Computed values

SeSi53 (F-43m, #216) by r2SCAN -> magnetic moment per atom 0.00 Bohr magnetons per atom
Cu3Mg2Zn (R-3m, #166) by r2SCAN -> mean atomic volume 14.4 Å^3/atom
P2Zr (Pnma, #62) by r2SCAN -> magnetic moment per atom 0.00 Bohr magnetons per atom
lithium-doped SnSe with a dopant concentration of 10^19.75 cm⁻³, grown at 500 °C and anion share 1 by VASP (PBEsol) (remark: in holes, at the solubility limit) -> log10 of the doping limit in cm⁻³ 20.45
4H polytype of SiC containing 10^17.5 Al atoms/cm³ and 10^17.2 Sn atoms/cm³ as dopants after growth at 1850 °C in a 10^−1 bar hydrogen ambient with anion share 0.5 by our DFT code (r²SCAN) (remark: hydrogen from H2 or its compound with the anion, whichever gives it the lower chemical potential) -> log10 of the hole concentration in cm⁻³ 17.09, log₁₀(compensating charge density/cm⁻³) 13.01, dopant supersaturation 0.450 eV
CaTaSbO6 (P312) by HSE06 -> calculated electronic band gap 4.72 eV
dissolved hydrogen in molybdenum containing 1000 parts per million scandium at 150 °C by PBE -> diffusion barrier 0.119 eV, Eb of the trap 0.265 eV
Ca4O5Sr (R-3m, #166) by r2SCAN -> magnetic moment per atom 0.00 Bohr magnetons per atom